DFT results

* AlMe2(OiPr) adsorbed on Si(100)-(2×1), with one H on each dimer atom, molecularly adsorbed at 0.85 per nm²: r²SCAN+rVV10 in VASP (remark: not checked against measurements; counts from the monomer, though the vapour can be largely dimers; at best metastable, as a reacted form is lower in r2SCAN+rVV10) energy of adsorption, negative when adsorption is favorable -0.57 eV
* hexafluorobutadiene adsorbed on β-Si3N4(0001) with 6.0 F and 6.0 NH per nm², molecularly adsorbed at 0.67 per nm²: rev-vdW-DF2//r²SCAN+rVV10 (remark: not checked against measurements) energy of adsorption, negative when adsorption is favorable -0.38 eV
* vinyltrimethylsilane adsorbed on hydroxylated α-Al2O3(0001), with 15.3 bridging OH per nm², molecularly adsorbed at 0.73 per nm²: r²SCAN+rVV10 (remark: not checked against measurements) energy of adsorption, negative when adsorption is favorable -0.58 eV
* adsorbed Si2Cl6 on TMS-capped α-cristobalite SiO2(101), 2.4 O-TMS/nm² and 2.4 OH/nm², molecularly adsorbed at 0.61 per nm²: rev-vdW-DF2//r²SCAN+rVV10 (remark: not checked against measurements; distant slab atoms move, so it may depend on the cell's size; one of several forms of this termination) energy of adsorption, negative when adsorption is favorable -0.45 eV
* SiHMe3 adsorbed on fluorinated monoclinic HfO2(-111), with 18.3 F per nm², molecularly adsorbed at 0.76 per nm²: RPBE-D3//r²SCAN+rVV10 (remark: not checked against measurements; the surface is metastable, as it has a lower form; a bond of the surface opens) energy of adsorption, negative when adsorption is favorable -0.66 eV
* AlMe2Cl adsorbed on bare Ge(111), with adatoms and rest atoms (2×2), molecularly adsorbed at 0.60 per nm²: rev-vdW-DF2//r²SCAN+rVV10 (remark: the same calculation in r2SCAN+rVV10 missed its lab check; counts from the monomer, though the vapour can be largely dimers) energy of adsorption, negative when adsorption is favorable -0.96 eV
* SiF2 adsorbed on Si-terminated tetragonal MoSi2(112): rev-vdW-DF2 (remark: this method missed its lab check) Ead (negative = bound) -1.79 eV, formation energy referenced to gas-phase HF, SiH4 and H2 -2.88 eV
* NH3 adsorbed on hydroxylated MgO(111), with 13.1 bridging OH per nm², molecularly adsorbed at 1.09 per nm²: RPBE-D3//r²SCAN+rVV10 (remark: not checked against measurements) energy of adsorption, negative when adsorption is favorable -0.31 eV
* SiCl3OCH(CH3)2 on the Si-terminated (111) surface of C54-phase TiSi2: RPBE//rev-vdW-DF2 (remark: the same calculation in rev-vdW-DF2 missed its lab check) Ead (negative = bound) 0.30 eV, ΔE_form against gas-phase CH4, H2O, SiH4, HCl and H2 0.06 eV
* Si2Cl6 on F-terminated monoclinic ZrO2(-111), 18.0 F per nm², molecularly adsorbed at 0.75 per nm²: HSE06-D3//r²SCAN+rVV10 (remark: not checked against measurements; the surface is metastable, as it has a lower form) energy of adsorption, negative when adsorption is favorable -0.72 eV
* Al(CH3)3 on W(110): r²SCAN+rVV10//rev-vdW-DF2 (remark: the same calculation in rev-vdW-DF2 missed its lab check; some starts fell apart, so it may be short-lived) Ead (negative = bound) -2.29 eV, formation energy referenced to solid Al and gas-phase CH4 and H2 -0.11 eV
* Si2Cl6 adsorbed on the clean Si-Co-Si-terminated CoSi2(111) surface, molecularly adsorbed at 0.91 per nm²: r²SCAN+rVV10 (remark: not checked against measurements; at best metastable, as a reacted form is lower in r2SCAN+rVV10) energy of adsorption, negative when adsorption is favorable -0.50 eV
* MeOH adsorbed on bare wurtzite ZnO(10-10), molecularly adsorbed at 0.75 per nm²: rev-vdW-DF2//r²SCAN+rVV10 energy of adsorption, negative when adsorption is favorable -1.28 eV
* C2H6/IrSi(011), Si-terminated, axes b < a < c: RPBE//rev-vdW-DF2 (remark: the same calculation in rev-vdW-DF2 missed its lab check) Ead (negative = bound) 0.15 eV, formation energy w.r.t. CH4(g) + H2(g) 0.97 eV
* TiN(111) with a full layer of O in place of the next N layer, with adsorbed H2O, molecularly adsorbed at 1.08 per nm²: RPBE (remark: not checked against measurements; an idealized termination) energy of adsorption, negative when adsorption is favorable 0.08 eV
* MoO2Cl2 on bare beta-Ga2O3(010), molecularly adsorbed at 0.73 per nm²: HSE06-D3//r²SCAN+rVV10 (remark: not checked against measurements; the surface is metastable, as it has a lower form; at best metastable, as a reacted form is lower in r2SCAN+rVV10) energy of adsorption, negative when adsorption is favorable -3.26 eV
* (3-aminopropyl)triethoxysilane adsorbed on Si0.5Ge0.5(100)-(2×1), with one H on each dimer atom, molecularly adsorbed at 0.41 per nm²: r²SCAN+rVV10 (remark: not checked against measurements; one random arrangement of the alloy) energy of adsorption, negative when adsorption is favorable -0.68 eV
* WF6 over fluorinated rutile SnO2(110) bearing F at 4.7 nm⁻² in terminal and 4.7 nm⁻² in bridging sites, molecularly adsorbed at 0.78 per nm²: RPBE-D3//r²SCAN+rVV10 (remark: not checked against measurements; depends on the slab's thickness) energy of adsorption, negative when adsorption is favorable -0.28 eV
* AlMe3 adsorbed on GaN(0001), with OH on three in four of the top Ga atoms and H2O on the rest, molecularly adsorbed at 0.95 per nm²: RPA@PBEsol//r²SCAN+rVV10 (remark: not checked against measurements; the slab has an unscreened polarization field; counts from the monomer, though the vapour can be largely dimers; the surface is metastable, as it has a lower form; at best metastable, as a reacted form is lower in r2SCAN+rVV10) energy of adsorption, negative when adsorption is favorable -1.04 eV
* cyclo[CH2CH2CH2CHCH] adsorbed on Si-terminated HfSi(210) (axes b < c < a): RPBE//rev-vdW-DF2 (remark: the same calculation in rev-vdW-DF2 missed its lab check) Ead (negative = bound) -0.04 eV, formation energy w.r.t. CH4(g) + H2(g) 5.33 eV
* Ru(EtCp)(dmpd) adsorbed on Ru(10-11), dmpd: 2,4-dimethylpentadienyl: rev-vdW-DF2 (remark: this method missed its lab check) Ead (negative = bound) -1.80 eV, formation energy referenced to solid Ru and gas-phase CH4 and H2 12.33 eV
* Hf(NMe2)4 adsorbed on 4H-SiC(0001), with one OH on each top Si atom, molecularly adsorbed at 1.02 per nm²: rev-vdW-DF2//r²SCAN+rVV10 (remark: not checked against measurements; an idealized termination; at best metastable, as a reacted form is lower in r2SCAN+rVV10) energy of adsorption, negative when adsorption is favorable -0.69 eV
* atomic Cl adsorbed on Sc/Si-terminated ScSi(010) (axes c < a < b): RPBE//rev-vdW-DF2 (remark: the same calculation in rev-vdW-DF2 missed its lab check; the program warned about an electronic state) Ead (negative = bound) -4.47 eV, formation energy w.r.t. HCl(g) + H2(g) -2.27 eV
* Rh(111) with adsorbed WF6 and no other surface species or termination layer, molecularly adsorbed at 1.01 per nm²: rev-vdW-DF2 (remark: the same calculation in r2SCAN+rVV10 missed its lab check) energy of adsorption, negative when adsorption is favorable -0.13 eV
* adsorbed NbCl4 on Si-terminated NbSi2(10-12): rev-vdW-DF2 (remark: this method missed its lab check) Ead (negative = bound) -2.91 eV, formation energy referenced to solid Nb and gas-phase HCl and H2 -5.31 eV
* additional Br adatom on Mo(110) already carrying 3.6 Br atoms/nm², 1.12 nm² of surface per periodic cell: rev-vdW-DF2 (remark: this method missed its lab check on clean surfaces) Ead (negative = bound) -3.86 eV, adsorption energy penalty vs. the clean surface (positive = weaker binding) 0.19 eV
* SiHCl3 adsorbed on bare θ-TaN(0001), ending in Ta, coverage 1.12 per nm², intact: r²SCAN+rVV10 (remark: this method missed its lab check; the surface is metastable, as it has a lower form; at best metastable, as a reacted form is lower in r2SCAN+rVV10) energy of adsorption, negative when adsorption is favorable -0.74 eV
* HNMe2 adsorbed on AlN(0001), with NH2 on three in four of the top Al atoms and NH3 on the rest, coverage 1.00 per nm², intact: rev-vdW-DF2//r²SCAN+rVV10 (remark: not checked against measurements; the slab has an unscreened polarization field) energy of adsorption, negative when adsorption is favorable -0.43 eV
* HCN on Hf/N-terminated HfN(100): rev-vdW-DF2 (remark: this method missed its lab check; the program warned about an electronic state) Ead (negative = bound) -1.82 eV, formation energy referenced to gas-phase CH4, NH3 and H2 1.40 eV
* atomic Cl/Ti(0001), clean surface, adsorbate surface density 0.84 × 10¹⁸ m⁻²: vdW-DF2 (remark: the same calculation in r2SCAN+rVV10 missed its lab check) energy of adsorption, negative when adsorption is favorable -4.77 eV, adsorption energy relative to ½ Cl2 -3.64 eV
* O2 adsorbed on fluorinated anatase TiO2(101), with 5.2 terminal F and 5.2 bridging F per nm², coverage 0.86 per nm², intact: HSE06-D3//r²SCAN+rVV10 (remark: not checked against measurements) energy of adsorption, negative when adsorption is favorable -0.11 eV
* Co(CH2CHCH2)(CO)3 adsorbed on Al/Co-terminated CoAl(110) precovered with 6.3 CH3 per nm², 1.6 nm² cell: RPBE//rev-vdW-DF2 (remark: the same calculation in rev-vdW-DF2 missed its lab check on clean surfaces; the program warned about an electronic state) Ead (negative = bound) 0.33 eV